Computed values

## an adlayer of Cp on Al/Ir-terminated IrAl(110), 1.79 nm² cell
rev-vdW-DF2 results
work function of the adsorbate-covered surface at 0.6 per nm²: 4.76 eV
mean net charge per adsorbate from Bader analysis, coverage 0.6 per nm²: -0.37 e
work function of the adsorbate-covered surface at 1.1 per nm²: 4.42 eV
mean net charge per adsorbate from Bader analysis, coverage 1.1 per nm²: -0.59 e
work function of the adsorbate-covered surface at 1.7 per nm²: 4.20 eV
mean net charge per adsorbate from Bader analysis, coverage 1.7 per nm²: -0.56 e

## gold (Au) [Fm-3m, No. 225], isolated 0.24 nm thick (111) slab, 1 ML thick
DFT-r2SCAN results
remark: this method missed its lab check on elements' work functions
work function: 5.71 eV

## scandium trialuminide (Al3Sc) [Pm-3m, No. 221], isolated 1.88 nm thick (110) slab, 13 atomic planes thick, aluminum outermost on each side
RPBE on rescaled r²SCAN geometries results
remark: this method missed its lab check on elements' work functions
work function: 3.99 eV

## niobium (Nb) [Im-3m, No. 229], suspended 1.06 nm diameter [100]-oriented nanowire, 16-atom repeat unit
RPBE on rescaled r²SCAN geometries results
remark: this method missed its lab check on elements' work functions; run without spin, though it may be magnetic
work function: 3.65 eV